Calculated properties

compound & system & theory & remark & ΔE‡ from the separately adsorbed reactants [eV] \\
\hline
H-transfer step CH3OH(ad) + hfac(ad) → CH3O(ad) + hfacH(ad) on the (211) facet of Ir & Hhfac: hexafluoroacetylacetone (enol), hfac: hexafluoroacetylacetonate & optB88-vdW//rev-vdW-DF2 & the same calculation in rev-vdW-DF2 missed its lab check & 0.17 \\
the reaction CH3C(O)CHC(CH2)O* + O* → CH2C(O)CHC(CH2)O* + OH* on Rh(100) & - & RPBE//rev-vdW-DF2 & a lower path, on which other bonds change too, may exist & 0.70 \\
the reaction MoF6* + H* → MoF5* + HF* on Si-terminated tetragonal MoSi2(112) precovered with 7.3 H per nm² & 1.24 nm² cell & rev-vdW-DF2 & this method missed its lab check on clean surfaces' barriers; the layer rearranges into a higher form than its reference, and a lower one may exist; a ligand has nearly left the adsorbed molecule; a lower path, on which other bonds change too, may exist & 2.62 \\
reaction Sc(MeCp)* + H* → Sc* + MeCpH* on Sc/Si-terminated ScSi(010) (axes c < a < b) & MeCpH: 1-methylcyclopentadiene & rev-vdW-DF2 & this method missed its lab check; the saddle is only one stage's, and another may be higher; a lower path, on which other bonds change too, may exist; DFT didn't follow the whole path & 2.48 \\
the reaction Hf(NH2)F3* + H* → Hf(NH2)F2* + HF* on Hf/N-terminated HfN(100) & - & RPBE//rev-vdW-DF2 & a lower path, on which other bonds change too, may exist; freeing the products takes more than this barrier; a much lower path may exist; the saddle is mainly another motion than the bond's breaking; a reactant or product has no intact minimum & 2.88 \\
surface reaction CH3CH(CH3)NCHCHNC(CH3)CH3* + O* ⟶ CH3CH(CH3)NCHCNC(CH3)CH3* + OH* on the Ni(111) slab & - & optB88-vdW//rev-vdW-DF2 & the same calculation in rev-vdW-DF2 missed its lab check & 1.07 \\
reaction Ru(C2H5)Cp(CO)2* + O* → Ru(C2H5)(CO)2* + cyclo[CH(O)CHCHCHCH]* on Ru(10-11) & - & RPBE//rev-vdW-DF2 & the saddle is only one stage's, and another may be higher; the barrier may be far too high, as the path may not begin at the reactant's lowest pose; DFT didn't follow the whole path & 1.52 \\
the reaction MoOCl3* + Al* → MoOCl2* + AlCl* on Mo(110) precovered with 14.3 Al per nm² & 1.12 nm² cell & r2SCAN+rVV10//rev-vdW-DF2 & the same calculation in rev-vdW-DF2 missed its lab check on clean surfaces' barriers; it may split as it lands & 0.82 \\
the reaction Ni(Me-amd)2* + H* → Ni(Me-amd)* + HMe-amd* on Al-terminated Ni2Al3(10-11) & HMe-amd: N,N'-dimethylacetamidine, Me-amd: N,N'-dimethylacetamidinate & rev-vdW-DF2 & this method missed its lab check; the saddle is only one stage's, and another may be higher; a lower path, on which other bonds change too, may exist; the barrier may be far too high, as the path may not begin at the reactant's lowest pose; DFT didn't follow the whole path & 1.47 \\
reaction CuCl* + H* → Cu* + HCl* on Al/Cu-terminated θ-CuAl2(101) & - & RPBE//rev-vdW-DF2 & the saddle is only one stage's, and another may be higher; DFT didn't follow the whole path & 1.50 \\